{"compound": "ordered TaMo0.5W0.5N2", "space_group": "P-6m2, No. 187", "system": "2 + 2 superlattice", "method": "PW91", "DOS within ~0.4 eV of EF [states/eV per atom]": 0.408}
{"compound": "hexagonal GeMnNi", "method": "optB86b-vdW", "formation energy from the elements [eV per atom]": -0.22}
{"compound": "Pd3CoSe2Te2", "space_group": "P3m1", "method": "PBE", "atomic volume [A^3/atom]": 19.4}
{"compound": "Au3CuSn2Sb2", "space_group": "P2/m", "system": "1 + 1 superlattice", "method": "r2SCAN", "volumetric mass density [g/cc]": 10.54, "⟨dNN⟩ [Å]": 2.754, "unit-cell edge length a [Å]": 5.468, "cell length b [Å]": 4.306, "c [Å]": 7.595, "β (conventional cell) [deg]": 90.40}
{"compound": "HfTe2", "system": "nanosheet", "method": "PBE+D3(BJ)", "workfunction [eV]": 4.70}
{"compound": "CdI2", "system": "nanosheet, two layers, parallel, I over a deeper I", "method": "LDA", "E_vac − E_CBM [eV]": 3.99}
{"compound": "Pb2Pt3STe", "space_group": "R3m, No. 160", "method": "SCAN", "DOS within ~0.4 eV of EF [states/eV per atom]": 0.273}
{"compound": "ordered Mg0.5Zn0.5S0.5Se0.25Te0.25", "space_group": "P1, No. 1", "system": "2 + 2 superlattice", "method": "PBE", "formation energy from the elements [eV per atom]": -0.93}